Relaxed structures from a DFT study of Re on Al's site in GaAl7N8 (Cm)

They can include metastable forms and reference structures, such as a clean host or a free molecule. Learned potentials proposed many of the starting structures, and made any amorphous part.

A periodic cell (Al27Ga4N32Re, charge +1, atomic moments summing to 0.9 μB), relaxed in r2SCAN with forces of up to 0.26 eV/Å left:
64
Lattice="-5.0094 -6.2314 -5.3961 5.0094 -6.2314 5.3961 -5.0098 -6.2314 5.3975" pbc="T T T"
Al -5.014 -7.782 -2.706
N -4.368 -9.338 -1.861
Al -2.472 -9.348 -1.815
Al -2.549 -6.276 -1.755
N -4.434 -6.229 -1.797
N -6.943 -9.21 -0.091
N -1.966 -12.445 -0.008
N -1.91 -9.351 0.001
Ga -4.949 -9.28 -0.044
N -1.955 -6.233 0.015
Ga -0.007 -6.219 -0.006
N -1.901 -3.104 0.018
Al 0.002 -3.107 0.002
N -4.504 -10.924 0.917
Al -2.533 -10.896 0.899
N 0.658 -10.861 0.919
Re -7.258 -10.833 0.907
Al -2.491 -7.791 0.911
N 0.605 -7.807 0.918
N -4.387 -7.739 0.924
Al -2.501 -4.666 0.903
N 0.607 -4.634 0.916
N 0.598 -1.58 0.917
N -6.913 -14.005 2.696
Al -5.012 -14.002 2.693
N -1.896 -14.005 2.687
N -1.904 -10.893 2.682
Al 0.008 -10.89 2.707
Al -5.01 -7.785 2.699
N -1.893 -7.795 2.694
Al 0 -7.784 2.698
N -1.902 -4.664 2.708
Al 0.004 -4.667 2.694
N -6.879 -10.923 2.845
Al -4.962 -10.898 2.757
Al -2.549 -15.551 3.509
N -4.397 -6.224 3.547
Al -2.516 -6.244 3.55
N -4.433 -15.568 3.585
N -4.368 -12.465 3.563
Al -2.475 -12.454 3.594
N -4.406 -9.33 3.6
Al -2.501 -9.338 3.593
N 0.617 -9.336 3.564
Al 2.493 -9.307 3.643
N 0.607 -6.224 3.578
Al 2.507 -6.217 3.582
N -1.875 -6.336 5.341
Al -5.002 -15.561 5.391
N -1.9 -12.435 5.396
Al 0.002 -12.441 5.404
N -1.956 -9.351 5.391
Ga -0.008 -9.345 5.403
Al 0.036 -6.269 5.363
Al -2.533 -13.936 6.315
Al -2.511 -10.895 6.299
N 0.62 -10.925 6.317
Al -2.535 -7.826 6.308
N 0.626 -7.758 6.319
Al 2.515 -7.776 6.298
N -1.903 -14.023 8.091
N -1.897 -10.904 8.086
Al -0.005 -10.9 8.087
Ga 0.003 -12.453 10.78

A periodic cell (Al27Ga4N32Re, charge +1, atomic moments summing to 2.6 μB), relaxed in r2SCAN with forces of up to 0.29 eV/Å left:
64
Lattice="-5.0094 -6.2314 -5.3961 5.0094 -6.2314 5.3961 -5.0098 -6.2314 5.3975" pbc="T T T"
Al -5.009 -7.778 -2.704
N -4.375 -9.336 -1.857
Al -2.48 -9.351 -1.81
Al -2.528 -6.275 -1.765
N -4.423 -6.225 -1.799
N -6.96 -9.21 -0.105
N -1.968 -12.443 -0.012
Ga -4.97 -9.299 -0.035
N -1.915 -9.342 0
N -1.956 -6.238 0.02
Ga -0.009 -6.214 -0.004
N -1.89 -3.104 0.018
Re -7.433 -10.883 0.896
N -4.459 -10.922 0.918
Al -2.522 -10.888 0.901
N 0.58 -10.833 0.914
Al -2.5 -7.789 0.914
N 0.608 -7.804 0.917
N -4.395 -7.745 0.922
Al -2.498 -4.667 0.9
N 0.615 -4.632 0.918
N 0.615 -1.57 0.915
N -6.902 -14.019 2.707
Al -5.005 -14.004 2.692
N -1.889 -13.999 2.675
Al -4.958 -10.908 2.743
N -1.907 -10.888 2.69
Al -0.015 -10.894 2.735
Al -5.006 -7.785 2.698
N -1.895 -7.794 2.7
Al 0 -7.786 2.696
N -1.894 -4.659 2.698
Al 0.006 -4.664 2.693
N -6.866 -10.941 2.845
Al -2.536 -15.55 3.516
N -4.427 -15.565 3.58
N -4.366 -12.468 3.565
Al -2.476 -12.458 3.593
N -4.412 -9.334 3.6
Al -2.509 -9.335 3.598
N 0.629 -9.339 3.558
Al 2.514 -9.315 3.641
N -4.385 -6.224 3.555
Al -2.495 -6.227 3.556
N 0.603 -6.226 3.58
Al 2.503 -6.221 3.574
Al -5.027 -15.525 5.365
N -1.893 -12.431 5.393
Al 0.009 -12.445 5.404
Al -4.998 -9.339 5.402
N -1.951 -9.346 5.393
Ga -0.002 -9.344 5.401
N -1.846 -6.33 5.359
Al 0.069 -6.258 5.376
Al -2.522 -13.941 6.301
Al -2.503 -10.894 6.298
N 0.621 -10.926 6.318
Al -2.509 -7.817 6.326
N 0.631 -7.76 6.316
Al 2.517 -7.779 6.296
N -1.9 -14.022 8.088
N -1.896 -10.906 8.089
Al 0 -10.898 8.09
Ga -0.02 -12.474 10.769

A periodic cell (Al27Ga4N32Re, charge +3, atomic moments summing to 0.9 μB), relaxed in r2SCAN with forces of up to 0.17 eV/Å left:
64
Lattice="-5.0094 -6.2314 -5.3961 5.0094 -6.2314 5.3961 -5.0098 -6.2314 5.3975" pbc="T T T"
Al -5.022 -7.787 -2.694
Al -2.483 -9.364 -1.809
N -4.391 -9.344 -1.844
N -4.425 -6.232 -1.799
Al -2.549 -6.31 -1.747
N -6.901 -12.478 0.025
N -1.965 -12.456 0.003
N -1.909 -9.353 0.008
N -7.004 -9.325 -0.009
Ga -4.885 -9.313 -0.021
N -1.955 -6.234 0.008
Ga -0.006 -6.216 0.001
N -1.898 -3.12 0.011
Al 0.005 -3.129 0.007
Re -7.445 -10.885 0.899
N -4.439 -10.927 0.919
Al -2.505 -10.902 0.911
N 0.68 -10.873 0.921
N -4.4 -7.753 0.924
Al -2.494 -7.788 0.918
N 0.609 -7.821 0.924
Al -2.51 -4.674 0.9
N 0.614 -4.644 0.924
N 0.603 -1.584 0.925
N -6.912 -14.021 2.706
Al -5.011 -14.011 2.697
N -1.902 -14.019 2.703
N -6.897 -10.933 2.71
Al -4.909 -10.903 2.732
N -1.903 -10.9 2.696
Al -5.008 -7.793 2.702
N -1.896 -7.798 2.709
Al -0.002 -7.792 2.706
N -1.898 -4.672 2.707
Al 0.005 -4.676 2.694
Al -0.026 -10.897 2.78
Al -2.547 -15.572 3.492
Al -2.51 -6.239 3.515
N -4.424 -15.578 3.595
N -4.388 -12.466 3.564
Al -2.49 -12.467 3.601
N -4.419 -9.342 3.602
Al -2.512 -9.341 3.6
N 0.629 -9.346 3.563
N -4.383 -6.23 3.559
N 0.593 -6.233 3.591
Al 2.498 -6.216 3.585
Al 2.496 -9.276 3.655
Ga -5.051 -6.303 5.346
Al -5.042 -15.508 5.356
N -1.902 -12.458 5.395
Al 0 -12.45 5.409
Ga -0.006 -9.353 5.41
N -1.953 -9.348 5.391
Al 0.107 -6.254 5.382
Al -2.534 -13.921 6.347
Al -2.507 -10.905 6.3
N 0.613 -10.934 6.322
Al -2.536 -7.868 6.343
N 0.615 -7.762 6.32
Al 2.51 -7.796 6.309
N -1.897 -14.018 8.103
N -1.901 -10.911 8.093
Al -0.011 -10.907 8.089

A periodic cell (Al27Ga4N32Re, charge +4), relaxed in r2SCAN with forces of up to 0.11 eV/Å left:
64
Lattice="-5.0094 -6.2314 -5.3961 5.0094 -6.2314 5.3961 -5.0098 -6.2314 5.3975" pbc="T T T"
Al -5.042 -7.893 -2.741
Al -7.523 -9.369 -1.809
Al -2.487 -9.351 -1.818
N -4.379 -9.345 -1.824
N -4.423 -6.195 -1.827
Al -2.378 -6.249 -1.794
Al -2.351 -3.097 -1.786
N -6.979 -9.346 -0.002
Ga -5.018 -9.339 -0.006
N -1.897 -9.343 0.001
N -1.963 -6.233 0
Ga -0.005 -6.211 0.008
N -1.905 -3.113 0.008
Al 0.006 -3.14 0.011
Al -2.553 -10.896 0.777
Al -7.375 -10.911 0.886
N -4.404 -10.936 0.925
N -4.398 -7.766 0.916
Al -2.513 -7.789 0.9
N 0.615 -7.819 0.922
Al -2.492 -4.67 0.915
N 0.608 -4.647 0.93
N 0.615 -1.589 0.919
N 0.598 -10.876 0.962
N -6.904 -14.017 2.699
Al -5.001 -14.021 2.693
N -1.897 -14.024 2.699
N -6.924 -10.907 2.703
Al -4.993 -10.906 2.7
N -1.794 -10.896 2.697
Re 0.04 -10.898 2.696
Al -5.005 -7.786 2.689
N -1.899 -7.792 2.698
Al -0.034 -7.686 2.653
N -1.892 -4.668 2.699
Al 0.001 -4.671 2.708
N 0.611 -9.379 3.535
N -4.414 -15.579 3.59
N -4.386 -12.458 3.558
N -4.423 -9.35 3.595
Al -2.562 -9.239 3.65
N -4.379 -6.227 3.553
Al -2.485 -6.209 3.591
N 0.596 -6.233 3.605
Al 2.493 -6.224 3.574
Al -2.534 -12.568 3.659
Al -5.037 -15.481 5.331
Ga -5.061 -6.354 5.31
N -1.9 -12.462 5.401
N -1.961 -9.348 5.397
N -1.909 -6.235 5.397
Al 0.002 -6.239 5.391
N 3.053 -6.233 5.394
Al -0.029 -12.467 5.51
Ga -0.052 -9.343 5.532
Al -2.503 -14.027 6.31
Al -2.521 -10.911 6.317
N 0.618 -10.933 6.317
Al -2.503 -7.775 6.311
N 0.613 -7.756 6.309
Al 2.497 -7.797 6.298
N -1.9 -14.015 8.098
N -1.898 -10.909 8.095
Al -0.008 -10.904 8.109

A periodic cell (Al27Ga4N32Re, charge +2, atomic moments summing to 1.9 μB), relaxed in r2SCAN with forces of up to 0.29 eV/Å left:
64
Lattice="-5.0094 -6.2314 -5.3961 5.0094 -6.2314 5.3961 -5.0098 -6.2314 5.3975" pbc="T T T"
Al -5.032 -7.859 -2.717
N -4.379 -9.354 -1.832
Al -2.487 -9.354 -1.811
N -4.397 -6.287 -1.77
Al -2.437 -6.267 -1.784
Al -2.411 -3.084 -1.781
N -6.965 -9.341 -0.007
Ga -5.011 -9.344 -0.006
N -1.904 -9.346 -0.001
N -1.951 -6.233 0.008
Ga 0.001 -6.221 0.006
N -1.896 -3.113 0.011
Al -7.439 -10.908 0.869
N -4.409 -10.935 0.929
Al -2.529 -10.899 0.852
N 0.629 -10.877 0.851
N -4.393 -7.769 0.923
Al -2.506 -7.793 0.905
N 0.611 -7.822 0.922
Al -2.497 -4.67 0.91
N 0.612 -4.644 0.926
N 0.611 -1.584 0.922
N -6.899 -14.025 2.696
Al -5 -14.017 2.698
N -1.901 -14.025 2.7
N -6.966 -10.91 2.703
Al -5.021 -10.908 2.702
N -1.895 -10.899 2.698
Re 0.086 -10.894 2.698
Al -5.001 -7.788 2.695
N -1.9 -7.793 2.7
Al -0.021 -7.721 2.677
N -1.897 -4.67 2.7
Al -0.001 -4.671 2.702
N -4.379 -6.231 3.549
N -4.414 -15.577 3.586
Al -2.513 -15.587 3.587
N -4.392 -12.456 3.559
Al -2.51 -12.506 3.621
N -4.429 -9.354 3.595
Al -2.538 -9.302 3.617
N 0.645 -9.285 3.597
Al -2.486 -6.223 3.592
N 0.596 -6.223 3.6
Al 2.496 -6.223 3.58
Al -5.028 -15.521 5.349
Ga -5.044 -6.296 5.338
N -1.905 -12.464 5.401
Al -4.999 -9.359 5.407
N -1.964 -9.347 5.398
N -1.899 -6.237 5.395
Al 0.008 -6.234 5.394
N 3.048 -6.232 5.39
Al -0.019 -12.478 5.468
Ga -0.037 -9.334 5.479
Al -2.505 -14.022 6.305
Al -2.512 -10.911 6.309
N 0.613 -10.935 6.311
Al -2.505 -7.78 6.304
N 0.616 -7.751 6.318
Al 2.503 -7.793 6.301
N -1.891 -14.009 8.095
N -1.893 -10.908 8.094
Al 0 -10.906 8.1

A periodic cell (Al27Ga4N32Re), relaxed in r2SCAN with forces of up to 0.23 eV/Å left:
64
Lattice="-5.0094 -6.2314 -5.3961 5.0094 -6.2314 5.3961 -5.0098 -6.2314 5.3975" pbc="T T T"
Al -5.041 -7.849 -2.706
N -4.384 -9.376 -1.852
Al -2.494 -9.348 -1.822
Al -2.515 -6.269 -1.792
Al -2.463 -3.071 -1.782
N -4.391 -6.419 -1.7
N -6.949 -9.336 -0.02
Ga -5.002 -9.348 -0.015
N -1.92 -9.336 -0.018
N -1.94 -6.229 -0.002
N -1.88 -3.116 0.008
N 0.648 -10.87 0.702
Al -7.498 -10.909 0.845
N -4.394 -10.934 0.922
Al -2.48 -10.901 0.907
N -4.394 -7.776 0.929
Al -2.511 -7.788 0.894
N 0.602 -7.827 0.912
Al -2.506 -4.671 0.889
N 0.613 -4.644 0.918
N 0.605 -1.577 0.917
N -6.894 -14.02 2.685
Al -4.999 -14.002 2.685
N -1.913 -14.035 2.687
N -6.983 -10.901 2.69
Al -5.028 -10.908 2.692
N -1.849 -10.904 2.689
Re 0.392 -10.901 2.693
Al -4.996 -7.8 2.692
N -1.911 -7.787 2.688
Al -0.03 -7.737 2.684
N -1.91 -4.67 2.689
Al -0.012 -4.674 2.687
N -4.378 -12.451 3.549
N -4.384 -6.24 3.529
N -4.422 -15.565 3.56
Al -2.524 -15.58 3.582
Al -2.458 -12.453 3.58
N -4.416 -9.359 3.589
Al -2.488 -9.361 3.575
Al -2.495 -6.23 3.587
N 0.592 -6.207 3.581
Al 2.491 -6.226 3.57
N 0.674 -9.166 3.652
Al -5.041 -15.544 5.338
Ga -5.004 -12.456 5.384
N -1.921 -12.467 5.404
Al -0.031 -12.494 5.44
Al -4.988 -9.351 5.395
N -1.98 -9.344 5.396
Ga -0.045 -9.326 5.434
N -1.883 -6.24 5.381
Al 0.02 -6.228 5.386
N 3.031 -6.239 5.375
Al -2.511 -14.028 6.295
Al -2.511 -10.91 6.297
N 0.604 -10.938 6.297
Al -2.509 -7.771 6.296
Al 2.499 -7.797 6.292
N 0.616 -7.746 6.316
N -1.881 -14.006 8.081
N -1.893 -10.907 8.086
Al 0.003 -10.906 8.086
Ga -0.044 -12.494 10.735

A periodic cell (Al27Ga4N32Re, atomic moments summing to 1.7 μB), relaxed in r2SCAN with forces of up to 0.27 eV/Å left:
64
Lattice="-5.0094 -6.2314 -5.3961 5.0094 -6.2314 5.3961 -5.0098 -6.2314 5.3975" pbc="T T T"
Al -5.035 -7.877 -2.721
N -4.38 -9.389 -1.853
Al -2.491 -9.358 -1.823
Al -2.45 -6.303 -1.775
N -4.351 -6.502 -1.65
N -6.946 -9.33 -0.019
Ga -4.999 -9.34 -0.015
N -1.921 -9.33 -0.019
N -1.932 -6.23 0.012
N -1.892 -3.11 -0.002
N 0.637 -10.793 0.75
Al -7.51 -10.895 0.851
N -4.4 -10.931 0.918
Al -2.489 -10.897 0.895
Al -2.513 -7.789 0.903
N 0.611 -7.794 0.895
Al -2.503 -4.665 0.892
N 0.617 -4.627 0.911
N 0.613 -1.574 0.908
N -4.395 -7.778 0.952
N -6.885 -14.037 2.677
Al -4.992 -14.015 2.665
N -1.91 -14.033 2.687
N -7.002 -10.92 2.7
Al -5.029 -10.902 2.687
N -1.901 -10.911 2.69
Al -4.997 -7.789 2.712
N -1.91 -7.782 2.69
Al -0.023 -7.734 2.66
N -1.905 -4.667 2.688
Al -0.007 -4.679 2.683
Re 0.265 -11.076 2.793
N -4.398 -12.452 3.536
N -4.383 -6.223 3.545
N -4.417 -15.557 3.558
Al -2.521 -15.579 3.583
Al -2.486 -12.462 3.584
N -4.421 -9.356 3.591
Al -2.494 -9.352 3.579
Al 2.531 -9.303 3.6
N 0.661 -9.178 3.556
Al -2.494 -6.226 3.586
N 0.594 -6.208 3.577
Al 2.497 -6.224 3.572
Al -5.034 -15.516 5.344
N -1.918 -12.465 5.398
Ga -4.996 -12.439 5.382
Al -4.996 -9.339 5.388
N -1.96 -9.341 5.384
Ga -0.015 -9.339 5.365
N -1.894 -6.228 5.385
Al 0.014 -6.223 5.376
N 3.046 -6.226 5.377
Ga 4.991 -6.21 5.378
Al -0.026 -12.49 5.47
Al -2.507 -14.02 6.295
Al -2.503 -10.901 6.29
N 0.613 -10.93 6.302
Al -2.5 -7.777 6.287
Al 2.502 -7.785 6.286
N 0.617 -7.749 6.292
N -1.879 -14.004 8.083
N -1.889 -10.909 8.08
Al 0.007 -10.896 8.088

A periodic cell (Al27Ga4N32Re, charge -2), relaxed in r2SCAN with forces of up to 0.30 eV/Å left:
64
Lattice="-5.0094 -6.2314 -5.3961 5.0094 -6.2314 5.3961 -5.0098 -6.2314 5.3975" pbc="T T T"
Al -5.032 -7.71 -2.712
N -4.413 -9.34 -1.879
Al -2.537 -9.323 -1.836
Al -2.556 -6.204 -1.794
Al -2.501 -3.14 -1.781
N -4.419 -6.292 -1.688
N -1.991 -9.278 -0.054
N -6.866 -9.298 -0.01
Ga -4.928 -9.314 -0.018
Al -0.091 -9.266 0.008
N -1.965 -6.214 0.02
Ga -0.018 -6.216 0.001
N -1.909 -3.14 0.032
Al -0.007 -3.142 0.012
Ga -0.132 -12.529 0.115
Al -7.235 -10.899 0.9
N -4.363 -10.932 0.902
Al -2.331 -10.91 0.939
Al -2.533 -7.769 0.923
N 0.618 -7.776 0.909
Al -2.532 -4.676 0.936
N 0.6 -4.651 0.931
N 0.632 -1.671 0.919
N -4.404 -7.738 0.977
Re 0.145 -10.915 2.098
N -6.925 -13.989 2.701
Al -5.032 -14.002 2.707
N -1.927 -14.037 2.706
N -6.814 -10.907 2.737
Al -4.907 -10.907 2.709
Al -0.028 -7.877 2.686
Al -5.021 -7.788 2.744
N -1.93 -7.786 2.718
N -1.935 -4.673 2.732
Al -0.031 -4.675 2.701
N -2.031 -10.909 2.782
N 0.557 -6.247 3.547
Al -2.535 -15.572 3.628
N -4.456 -15.543 3.601
N -4.382 -12.48 3.581
Al -2.474 -12.468 3.619
Al -2.506 -9.354 3.615
N -4.419 -9.336 3.627
N 0.646 -9.319 3.644
Al 2.444 -6.255 3.557
N -4.43 -6.242 3.632
Al -2.52 -6.234 3.642
N 2.91 -6.308 5.34
N -1.916 -12.464 5.437
Al -0.014 -12.453 5.432
Ga -0.018 -9.375 5.405
N -1.963 -9.348 5.424
N -1.823 -6.263 5.398
Al 0.085 -6.254 5.377
N -4.021 -16.989 5.925
Al -2.499 -14.026 6.309
Al -2.518 -10.908 6.31
Al -2.501 -7.779 6.306
N 0.59 -7.779 6.345
Al 2.461 -7.824 6.316
N 0.592 -10.943 6.382
N -1.909 -14.04 8.101
N -1.923 -10.909 8.109
Al -0.018 -10.908 8.158

A periodic cell (Al27Ga4N32Re, charge -4), relaxed in r2SCAN with forces of up to 0.40 eV/Å left:
64
Lattice="-5.0094 -6.2314 -5.3961 5.0094 -6.2314 5.3961 -5.0098 -6.2314 5.3975" pbc="T T T"
Al -5.047 -7.809 -2.689
N -4.402 -9.388 -1.859
Al -2.516 -9.343 -1.792
Al -2.597 -6.175 -1.808
Al -2.313 -3.141 -1.835
N -4.457 -6.374 -1.74
N -6.918 -12.447 0.035
N -6.957 -9.336 -0.011
Ga -5.026 -9.334 -0.008
N -1.94 -9.348 0.004
N -2.015 -6.176 -0.024
N -1.86 -3.113 0.019
Al -0.023 -9.34 0.066
N 0.447 -7.662 0.749
N 0.587 -10.941 0.782
N -4.379 -10.951 0.85
Al -2.484 -10.924 0.917
N -4.384 -7.766 0.903
Al -2.512 -7.759 0.881
Al -2.558 -4.652 0.912
N 0.582 -4.643 0.925
N 0.591 -1.593 0.945
Al -7.585 -10.82 0.992
N 1.371 -9.093 2.326
Al -0.062 -7.878 2.613
N -1.931 -14.07 2.701
N -6.931 -14.007 2.735
Al -5.03 -14.038 2.687
N -6.737 -10.977 2.698
N -2.051 -10.997 2.694
Al -4.869 -10.918 2.665
Al -4.87 -7.778 2.709
N -1.987 -7.705 2.675
N -1.902 -4.659 2.714
Al -0.013 -4.717 2.696
Re 0.166 -10.423 2.967
N -4.366 -12.492 3.511
N -4.448 -15.578 3.615
Al -2.545 -15.588 3.62
Al -2.475 -12.502 3.639
N -4.34 -9.354 3.601
Al -2.269 -9.384 3.606
N 0.584 -6.297 3.57
Al 2.506 -6.273 3.602
N -4.361 -6.226 3.608
Al -2.5 -6.201 3.635
Ga -0.043 -9.506 5.223
Ga -5.088 -12.372 5.284
Al -0.045 -12.423 5.401
Al -4.938 -9.339 5.388
Al -0.009 -6.278 5.389
N 3.019 -6.263 5.401
Ga 4.972 -6.261 5.413
N -1.963 -12.518 5.473
N -2.071 -9.344 5.51
Al -2.529 -10.937 6.327
Al -2.522 -7.77 6.336
N 0.587 -7.805 6.307
Al 2.467 -7.818 6.303
Al -2.661 -14.143 6.48
N 0.6 -10.989 6.461
N -1.93 -10.916 8.144
N -1.69 -13.935 8.161
Al -0.024 -10.924 8.168

A periodic cell (Al27Ga4N32Re, charge -4, atomic moments summing to 1.6 μB), relaxed in r2SCAN with forces of up to 0.15 eV/Å left:
64
Lattice="-5.0094 -6.2314 -5.3961 5.0094 -6.2314 5.3961 -5.0098 -6.2314 5.3975" pbc="T T T"
Al -5.047 -7.822 -2.685
N -4.414 -9.402 -1.858
Al -2.526 -9.334 -1.797
Al -2.623 -6.136 -1.818
Al -2.265 -3.164 -1.838
N -4.471 -6.397 -1.728
N -6.911 -12.452 0.03
N -6.973 -9.337 0.006
Ga -5.036 -9.348 -0.006
N -1.951 -9.344 -0.004
N -2.02 -6.171 -0.034
N -1.854 -3.113 0.022
Al -0.041 -9.348 0.079
N 0.455 -7.673 0.731
N -4.369 -10.961 0.84
N 0.607 -10.938 0.786
Al -2.479 -10.912 0.922
N -4.386 -7.782 0.905
Al -2.518 -7.754 0.867
Al -2.566 -4.653 0.903
N 0.584 -4.65 0.919
N 0.597 -1.596 0.945
Al -7.568 -10.835 1.003
N 1.422 -9.076 2.412
Al -0.08 -7.917 2.565
N -1.933 -14.07 2.701
N -6.937 -13.998 2.729
Al -5.036 -14.038 2.689
N -6.692 -10.986 2.684
N -2.057 -10.977 2.714
Al -4.842 -10.924 2.657
Al -4.86 -7.765 2.713
N -2.013 -7.678 2.66
Al -0.018 -4.729 2.69
N -1.909 -4.647 2.709
Re 0.127 -10.401 2.96
N -4.353 -12.5 3.505
N -4.458 -15.58 3.613
Al -2.557 -15.584 3.628
Al -2.467 -12.505 3.646
N -4.339 -9.348 3.603
Al -2.308 -9.34 3.591
N 0.575 -6.314 3.557
Al 2.502 -6.269 3.605
N -4.357 -6.213 3.614
Al -2.499 -6.184 3.633
Ga -5.092 -12.381 5.273
Ga -0.026 -9.483 5.256
Al -0.049 -12.466 5.417
Al -4.937 -9.343 5.393
Al -0.005 -6.284 5.374
N 3.022 -6.256 5.412
Ga 4.979 -6.257 5.414
N -1.959 -12.52 5.476
N -2.055 -9.349 5.495
Al -2.528 -10.939 6.325
Al -2.516 -7.772 6.333
N 0.59 -7.819 6.296
Al 2.477 -7.818 6.303
N 0.582 -11.001 6.448
Al -2.665 -14.141 6.51
N -1.94 -10.908 8.142
N -1.665 -13.905 8.168
Al -0.035 -10.923 8.167

A periodic cell (Al27Ga4N32Re, charge -3, atomic moments summing to 0.9 μB), relaxed in r2SCAN with forces of up to 0.19 eV/Å left:
64
Lattice="-5.0094 -6.2314 -5.3961 5.0094 -6.2314 5.3961 -5.0098 -6.2314 5.3975" pbc="T T T"
Al -5.048 -7.798 -2.685
N -4.41 -9.377 -1.851
Al -2.519 -9.346 -1.793
Al -2.595 -6.185 -1.813
Al -2.244 -3.13 -1.845
N -4.473 -6.337 -1.743
N -6.904 -12.474 0.02
Ga -0.028 -12.477 0.024
N -1.937 -9.352 0.002
N -6.977 -9.348 0.015
Ga -5.033 -9.346 -0.002
Al -0.026 -9.347 0.044
N -2.011 -6.185 -0.03
N -1.863 -3.121 0.01
N 0.629 -10.919 0.79
N 0.47 -7.683 0.751
N -4.375 -10.96 0.856
Al -7.54 -10.892 0.948
Al -2.478 -10.92 0.927
N -4.383 -7.779 0.903
Al -2.516 -7.768 0.868
Al -2.556 -4.66 0.908
N 0.581 -4.649 0.923
N 0.594 -1.59 0.946
N 1.312 -9.046 2.495
Al -0.099 -7.822 2.585
N -1.933 -14.069 2.702
N -6.933 -14.009 2.729
Al -5.029 -14.041 2.68
N -6.754 -10.977 2.683
N -2.004 -10.978 2.716
Al -4.884 -10.926 2.661
Al -4.869 -7.77 2.707
N -2.001 -7.706 2.668
N -1.908 -4.655 2.711
Al -0.017 -4.702 2.695
Re 0.162 -10.404 2.967
N -4.361 -12.492 3.502
N -4.452 -15.579 3.604
Al -2.551 -15.586 3.624
Al -2.471 -12.503 3.638
N -4.356 -9.357 3.598
Al -2.327 -9.364 3.603
N 0.576 -6.286 3.564
Al 2.504 -6.267 3.604
N -4.364 -6.221 3.61
Al -2.505 -6.195 3.627
Ga -5.079 -12.384 5.282
Ga -0.045 -9.488 5.272
Al -0.045 -12.462 5.419
Al -4.941 -9.342 5.397
Al 0.004 -6.283 5.38
N 3.024 -6.259 5.408
N -1.957 -12.522 5.469
N -2.062 -9.359 5.494
Al -2.532 -10.945 6.328
Al -2.521 -7.786 6.332
N 0.59 -7.823 6.288
Al 2.478 -7.823 6.301
N 0.59 -10.999 6.441
Al -2.648 -14.125 6.477
N -1.688 -13.929 8.147
N -1.934 -10.916 8.139
Al -0.029 -10.924 8.159

A periodic cell (Al27Ga4N32Re, charge -1, atomic moments summing to 0.8 μB), relaxed in r2SCAN with forces of up to 0.28 eV/Å left:
64
Lattice="-5.0094 -6.2314 -5.3961 5.0094 -6.2314 5.3961 -5.0098 -6.2314 5.3975" pbc="T T T"
Al -5.044 -7.868 -2.706
N -4.386 -9.401 -1.859
Al -2.499 -9.345 -1.823
Al -2.541 -6.275 -1.789
N -4.384 -6.555 -1.619
N -6.946 -9.333 -0.019
Ga -4.998 -9.342 -0.016
N -1.926 -9.327 -0.02
N -1.935 -6.226 0
N -1.888 -3.113 0.001
Al -7.532 -10.9 0.86
N -4.383 -10.93 0.92
Al -2.462 -10.899 0.915
Al -2.517 -7.782 0.895
N 0.608 -7.803 0.897
Al -2.513 -4.669 0.88
N 0.613 -4.633 0.912
N 0.603 -1.578 0.91
N -4.396 -7.785 0.959
N -6.892 -14.021 2.682
Al -5.002 -13.997 2.674
N -1.919 -14.043 2.683
N -6.958 -10.904 2.692
Al -5.023 -10.905 2.689
N -1.847 -10.92 2.696
Al -4.999 -7.802 2.71
N -1.912 -7.783 2.686
Al -0.025 -7.738 2.667
N -1.916 -4.669 2.685
Al -0.017 -4.68 2.679
Re 0.45 -11.005 2.75
N -4.427 -15.549 3.547
N -4.375 -12.451 3.544
N -4.386 -6.235 3.529
Al -2.531 -15.581 3.585
Al -2.451 -12.454 3.58
N -4.406 -9.36 3.594
Al -2.469 -9.37 3.572
Al 2.508 -9.314 3.602
N 0.667 -9.107 3.635
Al -2.499 -6.23 3.587
N 0.588 -6.197 3.574
Al 2.488 -6.228 3.571
Al -5.038 -15.527 5.34
N -1.926 -12.465 5.41
Ga -5.003 -12.445 5.374
Al -4.995 -9.344 5.389
N -1.974 -9.339 5.397
Ga -0.028 -9.33 5.391
N -1.887 -6.229 5.382
Al 0.018 -6.22 5.379
N 3.033 -6.237 5.373
Al -0.033 -12.5 5.455
N -4.367 -17.055 6.048
Al -2.511 -14.027 6.299
Al -2.509 -10.903 6.294
N 0.602 -10.936 6.305
Al -2.51 -7.765 6.296
Al 2.494 -7.792 6.288
N 0.613 -7.737 6.309
N -1.881 -14.009 8.084
N -1.894 -10.906 8.086
Al 0.003 -10.898 8.089
Ga -0.031 -12.457 10.758

A periodic cell (Al27Ga4N32Re, charge -1, atomic moments summing to 2.4 μB), relaxed in r2SCAN with forces of up to 0.28 eV/Å left:
64
Lattice="-5.0094 -6.2314 -5.3961 5.0094 -6.2314 5.3961 -5.0098 -6.2314 5.3975" pbc="T T T"
Al -5.013 -7.764 -2.73
N -4.388 -9.353 -1.871
Al -2.501 -9.342 -1.831
Al -2.462 -6.285 -1.77
N -4.307 -6.483 -1.568
Ga -0.02 -12.449 0.048
N -6.936 -9.321 -0.026
Ga -4.993 -9.317 -0.03
N -1.923 -9.329 -0.026
N -1.919 -6.229 0.025
N -1.886 -3.12 0.004
Al -7.487 -10.894 0.845
N -4.423 -10.927 0.894
Al -2.521 -10.903 0.874
Al -2.512 -7.788 0.911
N 0.616 -7.796 0.907
Al -2.502 -4.668 0.903
N 0.624 -4.636 0.917
N 0.639 -1.617 0.891
N -4.393 -7.778 0.976
Re 0.13 -11.159 2.637
N -6.882 -14.026 2.677
Al -4.993 -14.004 2.664
N -1.91 -14.035 2.686
N -6.967 -10.925 2.687
Al -5.017 -10.906 2.68
N -2.013 -10.903 2.662
Al -5.003 -7.792 2.73
N -1.899 -7.788 2.697
Al -0.002 -7.774 2.69
N -1.904 -4.669 2.698
Al -0.005 -4.661 2.687
N -4.415 -15.543 3.55
N -4.4 -12.456 3.549
Al -2.516 -15.572 3.58
Al -2.482 -12.462 3.572
N -4.426 -9.361 3.596
Al -2.501 -9.352 3.579
Al 2.516 -9.328 3.599
N 0.681 -9.195 3.613
N -4.39 -6.234 3.566
Al -2.5 -6.232 3.59
N 0.595 -6.201 3.566
Al 2.495 -6.232 3.567
Al -5.031 -15.499 5.332
N -1.914 -12.464 5.398
Ga -4.991 -12.444 5.394
Al -4.995 -9.356 5.391
Ga -0.001 -9.355 5.364
N -1.951 -9.349 5.383
N -1.887 -6.235 5.381
Al 0.017 -6.232 5.365
N 3.032 -6.232 5.365
Al -0.011 -12.472 5.482
N -4.332 -16.996 6.068
Al -2.503 -14.021 6.296
Al -2.498 -10.901 6.29
N 0.62 -10.927 6.339
Al -2.491 -7.784 6.284
Al 2.5 -7.788 6.287
N 0.617 -7.742 6.301
N -1.884 -14.014 8.083
N -1.892 -10.906 8.085
Al 0.009 -10.9 8.114
